Crystal & Space group & System & Method & Remark & Result \\
\hline
PtTiGeSi & Pmn2$_1$, orthorhombic & - & PBEsol & - & density of states within about 0.2 eV of the Fermi level 0.381 states/eV per atom; shear modulus (Hill average) 66.79 GPa; Young's modulus (Hill average) 174.7 GPa; Poisson's ratio (Hill average) 0.308; longitudinal speed of sound in a polycrystal 5.146 km/s; transverse speed of sound in a polycrystal 2.712 km/s \\
Y$_2$SiSe & R$\bar{3}$m, rhombohedral & - & optB88-vdW & - & density of states within about 0.2 eV of the Fermi level 0.229 states/eV per atom; mean Fermi velocity 4.636 10⁵ m/s \\
IrRhAgGa & F$\bar{4}$3m, cubic & - & r2SCAN & - & density of states within about 0.2 eV of the Fermi level 0.910 states/eV per atom; mean Fermi velocity 3.993 10⁵ m/s \\
SnPbGe4 & Imm2 & +4.5% shear strain between [010] and [100] & PBEsol & - & density of states within about 0.2 eV of the Fermi level 0.183 states/eV per atom; energy relative to the unstrained cell 3.061 meV/atom; shear stress 0.785 GPa \\
Ta$_2$Sn & I4/mmm, tetragonal & - & LDA & - & density of states within about 0.2 eV of the Fermi level 0.452 states/eV per atom; mean Fermi velocity 5.080 10⁵ m/s \\
LaSc$_2$N & R$\bar{3}$m, rhombohedral & on the lattice of YSc2N & r2SCAN & - & density of states within about 0.2 eV of the Fermi level 1.100 states/eV per atom; mean Fermi velocity 2.809 10⁵ m/s; Drude plasma energy (mean over directions) 4.211 eV; Drude plasma energy (in the basal plane) 4.688 eV; Drude plasma energy (along c) 3.042 eV; resistivity times mean free path, ρλ (mean over directions) 10.31 10⁻¹⁶ Ω m² \\
MnCrB$_2$ & Amm2, orthorhombic & - & AM05 & - & density of states within about 0.2 eV of the Fermi level 0.721 states/eV per atom; mean Fermi velocity 2.633 10⁵ m/s; spin polarisation near the Fermi level 18.34 %; largest spin moment on one atom 1.745 μB \\
AgAl$_3$ & Pmmm, orthorhombic & on the lattice of NiAl3 & HSE06 & - & density of states within about 0.2 eV of the Fermi level 0.251 states/eV per atom; mean Fermi velocity 13.74 10⁵ m/s \\
CaAuSi$_3$ & I4mm, tetragonal & on the lattice of CaCuSi3 & rev-vdW-DF2 & - & density of states within about 0.2 eV of the Fermi level 0.241 states/eV per atom \\
Ti2NiAl3 & R-3m & - & HISS & doubtful: a missing or small moment may come from starting with too little spin, or none & density of states within about 0.2 eV of the Fermi level 0.501 states/eV per atom \\
La$_4$Ga$_2$N & I4/mmm, tetragonal & - & vdW-DF2 & doubtful: it relaxed to a cell whose proportions differ from the given one's by over 8% & density of states within about 0.2 eV of the Fermi level 0.801 states/eV per atom \\
Be$_4$IrTl & F$\bar{4}$3m, cubic & - & MS2 & - & density of states within about 0.2 eV of the Fermi level 0.186 states/eV per atom \\
ZrTe$_4$ & P4/mcc, tetragonal & on the lattice of TiTe4 & BEEF-vdW & - & density of states within about 0.2 eV of the Fermi level 0.307 states/eV per atom \\
LaTi$_2$Zn & P4mm, tetragonal & - & HSE03+SOC & - & density of states within about 0.2 eV of the Fermi level 0.848 states/eV per atom; mean Fermi velocity 3.653 10⁵ m/s \\
PtAu & R$\bar{3}$m, rhombohedral & - & PBEsol+SOC & - & density of states within about 0.2 eV of the Fermi level 0.580 states/eV per atom \\
In$_2$GaAsSb$_2$ & Cm, monoclinic & - & SCAN & - & density of states within about 0.2 eV of the Fermi level 0.386 states/eV per atom \\